| compound | symmetry | system | functional | remark | result | experiment |
|---|---|---|---|---|---|---|
| AlLi3O4Sr | P-1 | - | r2SCAN+rVV10 | - | heat of formation -2.69 eV atom⁻¹ | - |
| Fe3Sn2Ge | P6/mmm | - | PBEsol | - | mass density 8.37 g cm⁻³; DOS at E_F 0.91 per eV per atom | - |
| GaSi3Zr4 | Cm | - | r2SCAN | - | total magnetic moment per atom 0.00 μ_B/atom | - |
| Er16Pt42Rh3Ru3 | R3m | interstitial C | r2SCAN | 4f moments left out | interstitial carbon binding energy 2.08 eV; effective volume of one added carbon atom 3.4 Å^3; change in total cell magnetisation on addition of one carbon atom -2.62 Bohr magnetons | - |
| B6N6Zn | Cm | - | r2SCAN | - | total magnetic moment per atom 0.00 μ_B/atom | - |
| AsB4P3 | Pmn21 | - | r2SCAN+rVV10 | - | cell volume per atom 12.1 Å3/atom | - |
| BaPt4 | R-3m | - | r2SCAN | - | shear modulus G 60 GPa; modulus of elasticity in tension 158 GPa | - |
| As16Fe7Mo | P2/m | - | r2SCAN | - | shear modulus G 96 GPa; modulus of elasticity in tension 225 GPa | - |
| Ag2SiAs2 | I-42d | - | r2SCAN+rVV10 | - | calculated min. direct gap 0.27 eV | - |
| CsGa4Sb2Sc2Si10Zr14 | Cmmm | - | r2SCAN | - | energy relative to the most stable decomposition products 30 meV per atom; energy of cohesion 5.49 eV atom⁻¹; DOS at E_F 0.43 per eV per atom | - |
| Al9CuN32V8Zn14 | P1 | - | r2SCAN | - | bulk modulus K 183 GPa | - |
| ThAs2 | P4/nmm | (001) surface | r2SCAN | on (001), N next to Th, H to As and Th | dissociation barrier of adsorbed NH3 (r2SCAN) 1.49 eV; dissociative adsorption barrier of gas-phase NH3 (r2SCAN) 0.56 eV; r2SCAN transition-state energy for NH3 dissociation 0.56 eV | - |
| Ba2Ge3Si | P-3m1 | - | r2SCAN+rVV10 | - | cell volume per atom 26.9 Å3/atom | - |
| O12Ta2V3 | Pbcn | - | r2SCAN | the magnetic order is undecided | largest atom-resolved magnetic moment 0.23 Bohr magnetons; μ_0M_s 0.04 T; absolute value of the spin polarization at E_F 93 %; magnetic energy difference ΔE = E_other − E_FM (lowest-energy other order) 3 meV per magnetic atom | - |
| Pt4B | P-3m1 | - | r2SCAN | - | heat of formation -0.11 eV atom⁻¹ | - |
| O9PtSn2Sr3 | P21/c | - | r2SCAN | - | shear modulus G 77 GPa; modulus of elasticity in tension 199 GPa | - |
| Fe3RuOs4 | Amm2 | - | r2SCAN | - | cell volume per atom 13.0 Å3/atom | - |
| CaKNaO2 | P-3m1 | - | r2SCAN+rVV10 | - | cell volume per atom 17.9 Å3/atom | - |
| LiTlBaMg(PO4)2(SO4) | P-3 | - | r2SCAN+rVV10 | - | shear modulus G 30 GPa; modulus of elasticity in tension 80 GPa | - |
| Ir2RuZn9 | P-3m1 | (10-13)-oriented surface | r2SCAN | perhaps lowered by a distortion | surface formation energy 1.19 J/m2 | - |
| In2P4SiZn | Pc | - | r2SCAN+rVV10 | - | bulk modulus K 81 GPa | - |
| TcCoB | Pnma | - | r2SCAN | - | calculated energy band gap 0.00 eV | - |
| Ga8Si48Te7 | R3m | (0001)-oriented surface | r2SCAN+D4 | - | surface formation energy 0.11 J/m2 | - |
| CrNiO4 | Cmcm | (112)-oriented surface | r2SCAN+U | - | surface formation energy 0.62 J/m2 | - |
| Fe2O3 | C2/m | (001)-oriented surface | r2SCAN | - | surface formation energy 0.72 J/m2 | Fe2O3 (haematite, R-3c): mean surface energy 1.357 J/m² (surface free energy in vacuo) |
| La2OTe2 | Ibam | - | PBEsol | - | total magnetic moment per atom 0.00 μ_B/atom | - |
| Al3BBeNiO8 | Pmc21 | - | r2SCAN+U | - | largest atom-resolved magnetic moment 1.69 Bohr magnetons; μ_0M_s 0.00 T; magnetic energy difference ΔE = E_other − E_FM (lowest-energy other order) -2 meV per magnetic atom | - |
| PdGe4O4 | F-43m | - | HSE06 | - | calculated energy band gap 3.52 eV | - |
| body-centered tetragonal In | - | dilute limit of Hf doping | r2SCAN | - | ΔH_sol(Hf on In site) 0.09 eV; In-site substitutional solution enthalpy of Hf at solute saturation 0.97 eV; misfit volume of substitutional hafnium on the indium sublattice -17.1 Å^3 | - |
| LiO30YZr15 | P1 | - | r2SCAN | - | mass density 5.62 g cm⁻³; energy relative to the most stable decomposition products 76 meV per atom; energy of cohesion 7.31 eV atom⁻¹ | - |
| NiPrSn3 | Cmmm | (131)-oriented surface, spin polarization neglected | r2SCAN | - | surface formation energy 0.88 J/m2 | - |
| Al3BC | P63/mmc | - | r2SCAN | - | cell volume per atom 12.3 Å3/atom | - |